Crystal; Space group; System; Theory; Result
4H-SiC; P63mc; vanadium (V, which isn't a vacancy) on Si's site next to a vacancy of Si, 4H polytype, charge -1, spin 1, on the hexagonal site of Si and the quasi-cubic site of Si, about Cs symmetry, nucleus: Si with 4 C at 1.83 to 1.91 Å, 3.68 Å from the atom with the most spin, mean of 2 alike; r2SCAN on HSE06 geometries; integrated spin magnetization in the atom's Voronoi volume 0.005 electrons
zinc-blende CdTe; F-43m; P on Te's site next to interstitial H, charge 0, atom: P with 1 H at 1.43 Å and 3 Cd at 2.54 Å, part of the defect; DFT (r2SCAN); net Bader charge on P in the ground state -0.08 e